First-principles data

BaCaPt3O8 (R3m, No. 160) was studied in DFT (PBE) (remark: doubtful: it includes the strain energy of another functional's geometry), where its E_mix (ref. Ca2Pt3O8 and Ba2Pt3O8, both R-3m) equals 26.14 meV/atom.